DFT results

monoclinic MgBa2O2Cl2 (C2/m) / r2SCAN+D3(BJ)-ATM / direction-averaged optical dielectric constant 3.265 / polarization-averaged long-wavelength refractive index 1.807
Sr2ZrPbO6 (P21/c) / DFT-LDA (remark: doubtful: it includes the strain energy of another functional's geometry) / SrZrO3–SrPbO3 mixing energy (Pnma endmembers as reference) -0.763 meV atom⁻¹
hexagonal MnO (P63mc) / TASK (remark: not the ground state) / electronic DOS in a window of about ±0.2 eV centered on the Fermi energy 0.033 states/eV per atom / spin polarization near the Fermi level 100 % / maximum spin magnetic moment on a single atom 4.578 μ_B; vs experimental value: MnO (Fm-3m): ordered moment 5 μB (for Mn, neutron diffraction)
orthorhombic LuLaS3 (Pnma) / HSE06 hybrid DFT / average volume per atom 24.4 Å3/atom
tetragonal GaRu8 (I4/mmm) / HSE06 hybrid DFT / electronic DOS in a window of about ±0.2 eV centered on the Fermi energy 0.540 states/eV per atom
Pt2RhAl (P4/mmm) / GGA-PBEsol (remark: without LO-TO splitting) / highest optical phonon frequency at Γ 244 cm-1
orthorhombic Sr2BaS3 (Immm) / GGA-PBEsol / hole effective mass (harmonic mean over directions) 0.734 m0 / GH 17.38 GPa / polycrystalline Young's modulus (Hill) 45.74 GPa / Poisson's ratio from the Hill-averaged bulk and shear moduli 0.316 / longitudinal sound speed in the polycrystalline material 4.124 km/s
orthorhombic IrAgNiCo (Pmm2) / GGA-PBEsol (remark: without LO-TO splitting) / highest optical phonon frequency at Γ 259 cm-1
monoclinic NiIrCo3 (Cm) / r2SCAN meta-GGA / magnetic moment per atom 1.46 μB/atom
cubic H (Pa-3), pressurized to 1 GPa / HSE06+D3 / calculated Eg (direct) 11.41 eV; vs experimental value: H2 (solid, P63/mmc) at ambient pressure: optical gap 11.1 eV (solid hydrogen, absorption edge, approximate)
tetragonal Al3As2Sb (I-4m2) / PET-OMat-S+D3(BJ) (machine-learned potential) / GH 34.64 GPa / polycrystalline Young's modulus (Hill) 88.54 GPa / elastic constant C11 120.5 GPa / elastic constant C12 28.22 GPa / elastic constant C13 51.30 GPa / elastic constant C33 95.94 GPa
monoclinic Pt2BrCl5I2 (Cm) / rVV10 / average volume per atom 26.0 Å3/atom